DFT results

* Pt2TbSi2 (No. 139): r2SCAN average partial charge on terbium by Bader partitioning 1.70 e, average partial charge on platinum by Bader partitioning -1.34 e, average partial charge on silicon by Bader partitioning 0.49 e
* intermetallic Zr<sub>5</sub>NbRu<sub>4</sub> (P4/mmm): r2SCAN orbital-resolved DOS at E<sub>F</sub> for Zr 4d (eV⁻¹ per Zr atom) 0.36, orbital-resolved DOS at E<sub>F</sub> for Nb 4d (eV⁻¹ per Nb atom) 1.03, orbital-resolved DOS at E<sub>F</sub> for Ru 4d (eV⁻¹ per Ru atom) 0.22